Computed values

cyclo[CH(SiCl3)CHCHCHCH]* on Ru/Si-terminated CsCl-type RuSi(110) by detailed balance with unit sticking on optB88-vdW//rev-vdW-DF2 (remark: the same calculation in rev-vdW-DF2 missed its lab check on binding energies) -> log10 of the thermal desorption rate constant k_des in s⁻¹ at 200 °C 5.3, log10 of the thermal desorption rate constant k_des in s⁻¹ at 300 °C 7.7, log10 of the thermal desorption rate constant k_des in s⁻¹ at 400 °C 9.3